DFT results

According to r2SCAN+rVV10, a wurtzite Al$_{0.86}$B$_{0.14}$N(0001) film sandwiched between two Ta(111) electrodes under short-circuit boundary conditions (8-cation-plane film, ordering with zigzag chains of the rarer cation, bcc Ta electrodes strained to the film lattice, single-domain polarization) (remark: not checked against measurements) has a mean out-of-plane polar shift between the cation and anion sublattices in the bulk of 0.56 angstrom.